Calculated properties

Within PET-OMat-S (machine-learned potential), a neutral palladium antisite on the cobalt site (Pd(Co)) (site 2 of 5) in PdCo₅ (Cm, #8) (36-atom cell, Pd-rich) is found to have a formation enthalpy of 0.18 eV.
Neutral interstitial indium (Inᵢ) in ordered Ga₀.₅In₀.₅N (P3m1, #156) (36-atom cell, from the pure elements) was studied in AM05 (remark: doubtful: it includes the strain energy of another functional's geometry), where its formation enthalpy equals 6.91 eV.
Within PET-OMat-S (machine-learned potential), a neutral germanium antisite on the tellurium site (Ge(Te)) (site 1 of 4) in SnGe₄STe₄ (Cm, #8) (30-atom cell, from the pure elements) is found to have a formation enthalpy of 1.43 eV.
A neutral phosphorus antisite on the aluminum site (P(Al)) in Al₂In₂As₃P (Fmm2, #42) (40-atom cell, from the pure elements) was studied in r²SCAN+D3(BJ)-ATM (remark: doubtful: it includes the strain energy of another functional's geometry), where its formation enthalpy equals 3.07 eV.
Within PBE+D3(BJ), a neutral tin antisite on the tellurium site (Sn(Te)) (site 2 of 2) in Sn₂SSeTe₂ (P3m1, #156) (24-atom cell, from the pure elements) is found to have a formation enthalpy of -0.23 eV.
Neutral interstitial germanium (Geᵢ) in SnGe₇SSe₇ (Pm, #6) (32-atom cell, from the pure elements) was studied in DFT (LDA) (remark: doubtful: it includes the strain energy of another functional's geometry), where its formation enthalpy equals 1.08 eV.
Within PET-OMat-S (machine-learned potential), a neutral Ti vacancy in tetragonal PbTiO3 (P4mm) (30-atom cell, from the pure elements) (remark: doubtful: it relaxed to a cell whose proportions differ from the given one's by over 8%) is found to have a formation enthalpy of 12.46 eV.
Within RPBE+D3, a neutral bismuth vacancy (V(Bi)) in InGaAsBi (Pmm2, #25) (under +2.4% of biaxial strain in the (100) plane ({100} on the underlying tetragonal axes), 32-atom cell, from the pure elements) (remark: doubtful: it includes the strain energy of another functional's geometry) is found to have a formation enthalpy of 1.26 eV.
Within DFT (PBEsol), a neutral platinum vacancy (V(Pt)) (site 3 of 3) in NiPt₃Si₄ (Pm, #6) (32-atom cell, from the pure elements) is found to have a formation enthalpy of 1.78 eV.
A neutral germanium antisite on the silicon site (Ge(Si)) in Si₂GeO₆ (C2, #5) (36-atom cell, from the pure elements) was studied in MACE-MPA-0 (machine-learned potential), where its formation enthalpy equals 3.59 eV.
Within PET-OMat-S (machine-learned potential), a neutral phosphorus antisite on the arsenic site (P(As)) in AlGa₂PAs₂ (Imm2, #44) (30-atom cell, from the pure elements) is found to have a formation enthalpy of -0.18 eV.
Within PET-OMat-S (machine-learned potential), a neutral Au vacancy in L12 Au3Ag (Pm-3m) (32-atom cell, Ag-rich) is found to have a formation enthalpy of 0.53 eV.
A neutral Si vacancy (site 3 of 9) in Si9C (R3m) (40-atom cell, C-rich) was studied in DFT (PBE) (remark: doubtful: it includes the strain energy of another functional's geometry), where its formation enthalpy equals 3.01 eV.
Within DFT (PBEsol), neutral interstitial nickel (Niᵢ) in Ni₁₆Ti₆Ge₇ (Fm3̄m, #225) (29-atom cell, from the pure elements) is found to have a formation enthalpy of -0.29 eV.
A neutral niobium vacancy (V(Nb)) in W₄Nb (I4/mmm, #139) (25-atom cell, Nb-rich) was studied in PET-OMAD-S (machine-learned potential), where its formation enthalpy equals 4.28 eV.
Within DFT (PBE), a neutral sulfur vacancy (V(S)) (site 3 of 3) in a sheet of Pt₂SnS₃Se₃ (27-atom cell, from the pure elements) (remark: doubtful: it includes the strain energy of another functional's geometry) is found to have a formation enthalpy of 2.08 eV.